* tetragonal ZnRh2W in P4/mmm, (102) face: the study of adsorption in HSE06+D4 (starting from r2SCAN's structures) energy of adsorption of hydrogen from D4-corrected HSE06 -1.06 eV, adsorption energy E_ads of CO calculated using HSE06 with the D4 dispersion correction -2.313 eV, HSE06+D4 adsorption energy difference ΔE_H* − ΔE_CO* 1.25 eV
* cubic La3SiCl3 in I4132: r2SCAN meta-GGA modulus of rigidity 18 GPa, E-modulus 46 GPa
* tetragonal Bi2Ca4O in I4/mmm, v_O: the study of a defect (r2SCAN+rVV10, against HSE06's band edges) defect formation energy at mid-gap under the most favorable growth conditions 0.04 eV
* MgZrN2 in I41/amd: r2SCAN, at 300 K with vibrations phonon-corrected volume V at 300 K from the r2SCAN meta-GGA 11.58 A^3/atom
* tetragonal Al4OsTb2Si2 in I4/mmm: r2SCAN meta-GGA mean atomic volume 19.0 A^3/atom
* monoclinic V3Zr2Si4 in P21/c, (102) face: r2SCAN meta-GGA vacuum work function 4.18 eV
* rhombohedral Ca2NCl in R-3m, (10-14) face: r2SCAN+rVV10 VBM depth below vacuum 3.53 eV
* PrInTe2 in R-3m: HSE06 hybrid DFT (remark: 4f levels left out) calculated electronic band gap 0.18 eV
* monoclinic LaGeSe3 in P21/c, (011) face: r2SCAN+rVV10 surface energy per unit area 0.51 J/m²
* Al31BSb16P16 in C2, (101) surface: r2SCAN meta-GGA surface energy per unit area 0.79 J/m²
* rhombohedral SnTi3Sc4O14 in R-3m: r2SCAN meta-GGA mean atomic volume 11.0 A^3/atom
* triclinic ordered Ga1.5Al0.5O3 in P-1, Cu_i: the study of a defect (r2SCAN, against HSE06's band edges) defect formation energy at mid-gap under the most favorable growth conditions 2.25 eV, interstitial formation energy at mid-gap (elemental reference) 2.25 eV